Calculated properties

Calculations on the N_O–V_O pair in α-quartz silicon(IV) oxide with r2SCAN meta-GGA (remark: N_O–v_O(+2) is lower with its parts further apart; a lower state of N_O–v_O(+2) may be missing; N_O–v_O(+2) may not be converged) yield an E_bind (positive if bound) for N_O[0] + V_O[+2] -> (N_O–V_O)[+2] of 0.30 eV. Calculations on the Mg_Al–N_O pair in rhombohedral lanthanum aluminum oxide with r2SCAN meta-GGA yield an E_bind (positive if bound) for Mg_Al[-1] + N_O[+4] -> (Mg_Al–N_O)[+3] of 1.05 eV, an E_bind (positive if bound) for Mg_Al[-1] + N_O[+3] -> (Mg_Al–N_O)[+2] of 0.62 eV, an E_bind (positive if bound) for Mg_Al[-1] + N_O[0] -> (Mg_Al–N_O)[-1] of -0.20 eV and an E_bind (positive if bound) for Mg_Al[-1] + N_O[-1] -> (Mg_Al–N_O)[-2] of -0.46 eV. With r2SCAN meta-GGA, we obtain for the Ca_Zr–N_O pair in monoclinic zirconium oxide (remark: the host may rearrange around N_O(+3)) an E_bind (positive if bound) for Ca_Zr[-2] + N_O[+3] -> (Ca_Zr–N_O)[+1] of 2.10 eV.